cubic PbHfO3 (Pm-3m); DFT (PBE); lowest ω_opt(Γ) (< 0 if imaginary): -103.8 cm^-1; average high-frequency dielectric constant: 6.564
tetragonal AlBN2 (P-4m2), +1% equibiaxial strain in (100); DFT (PBE); lowest ω_opt(Γ) (< 0 if imaginary): 422.1 cm^-1; average high-frequency dielectric constant: 4.862; orientationally averaged refractive index in the long-wavelength limit: 2.205
tetragonal RuHfSr2O6 (I4/m); SevenNet-l3i5 (machine-learned potential); lowest ω_opt(Γ) (< 0 if imaginary): -46.05 cm^-1
rhombohedral GaSc6N7 (R-3m); PET-OMAD-S+D3(BJ) (machine-learned potential); lowest ω_opt(Γ) (< 0 if imaginary): 89.70 cm^-1
hexagonal tungsten carbide (P-6m2); PET-OMat-S (machine-learned potential); lowest ω_opt(Γ) (< 0 if imaginary): 566.0 cm^-1
trigonal TiSiC2 (P3m1), +1% uniaxial strain parallel to [0001]; DFT (PBE); lowest ω_opt(Γ) (< 0 if imaginary): 193.6 cm^-1
trigonal Zn3S2Se (P3m1), 6 GPa; SevenNet-0 (machine-learned potential); lowest ω_opt(Γ) (< 0 if imaginary): 55.23 cm^-1
SnSi7Ge8 (P-4m2); GFN1-xTB (tight binding); lowest ω_opt(Γ) (< 0 if imaginary): 32.63 cm^-1
orthorhombic FeMoWB2 (Cmmm); SevenNet-l3i5 (machine-learned potential); lowest ω_opt(Γ) (< 0 if imaginary): 105.8 cm^-1
indium(III) telluride (In2Te3), two-dimensional crystal; PET-OMat-S (machine-learned potential); lowest ω_opt(Γ) (< 0 if imaginary): -56.74 cm^-1
tetragonal Al5CuMoW (P4/mmm); EAM (force field); lowest ω_opt(Γ) (< 0 if imaginary): 81.27 cm^-1
trigonal PtMnTe2 (P-3m1); PET-OMat-S (machine-learned potential); lowest ω_opt(Γ) (< 0 if imaginary): 55.85 cm^-1